Simulation summary

r²SCAN gives Fe₂Ti₂Ba₂As₄O in No. 139 a magnitude of e²qQ/h at the O site of 0.401 MHz and an O NQR frequency ν_NQR (highest line) of 0.120 MHz.

r2SCAN+rVV10 predicts that orthorhombic GeS in Pnma has a magnitude of e²qQ/h at the S site of 10.6 MHz and a S NQR frequency ν_NQR (highest line) of 5.29 MHz.

r²SCAN predicts that In₂Y₉La in No. 123 has a magnitude of e²qQ/h at the In site of 28.6 MHz and an In NQR frequency ν_NQR (highest line) of 4.77 MHz.

r²SCAN predicts that GaIr₂SrGe in No. 129 has a magnitude of e²qQ/h at the Ga site of 5.13 MHz, a Ga NQR frequency ν_NQR (highest line) of 2.56 MHz, a Vzz(Ge) of -4.12 ×10²¹ V/m², a quadrupole asymmetry parameter for germanium of 0.00, a magnitude of e²qQ/h at the Ge site of 19.5 MHz and a Ge NQR frequency ν_NQR (highest line) of 3.26 MHz.